DFT results

At the r2SCAN+rVV10 level, HfSnSSe₃ (Pm) shows a D(E) averaged from about 0.2 eV below to about 0.2 eV above EF of 0.143 states/eV per atom.
According to r²SCAN, Ag at the Zn position in Ba₃Zn₂P₄ (C2/m) (1/8 substitution) has a ΔE_sub of 0.78 eV.
At the PBEsol+SOC level, Mn2IrAl (F-43m) shows a magnetization M of 1.74 μB per atom.
At the r²SCAN level, a (001) slab of CoGa₂ (Cmcm) (slab thickness = 12.1 Å) shows a mean nearest-neighbor separation of 2.391 Å, a distance between the top and bottom atomic planes of the slab of 10.18 Å and a shortest interatomic contact of 2.300 Å.
At the r2SCAN+SOC level, a neutral vacancy on the La sublattice (site 1 of 3) in SrLa₃Ti₄O₁₂ (Pmm2) (40 atoms per supercell) shows a D(E) averaged from about 0.4 eV below to about 0.4 eV above EF of 0.278 states/eV per atom.
At the SCAN+rVV10 level, D022 NbAl3 (I4/mmm) shows a D(E) averaged from about 0.4 eV below to about 0.4 eV above EF of 0.160 states/eV per atom.
According to HSE12s, a film, in (001) orientation, of Sc₃GeS₂ (around 11 Å thick, {110} surface in the parent cubic setting, substitutional Ga on the outermost Sc sites) has a D(E) averaged from about 0.2 eV below to about 0.2 eV above EF of 0.270 states/eV per atom.
According to PBEsol+DMFT, a neutral vacancy on the Mn sublattice in Hf₃MnN (Cmcm) (30 atoms per supercell) has a largest lasting magnetic moment of any d shell in the paramagnetic regime of 0.673 μ_B and a maximum instantaneous local moment of a d shell of 2.103 μ_B.
According to HSE06, a (110) slab of PdZn₈ (I4/mmm) (slab thickness = 11.5 Å) (remark: doubtful: it includes the strain energy of another functional's geometry) has an E_surf of 1.07 J m-2.
According to r²SCAN, Fe at the Cu position in hexagonal beta-CuCNS (1/8 substitution) has a total spin magnetic moment of the cell of 2.999 μ_B and a largest atomic spin magnetic moment of 2.687 μ_B.
According to HISS, Cu₂CdGeSe₂Te₂ (Fmm2) has a D(E) averaged from about 0.4 eV below to about 0.4 eV above EF of 0.002 states/eV per atom.
At the PBEsol level, a (10-10) slab of Y₃CuAl₃Ge₂ (P-62m) (slab thickness = 18.1 Å) shows a D(E) averaged from about 0.2 eV below to about 0.2 eV above EF of 0.432 states/eV per atom.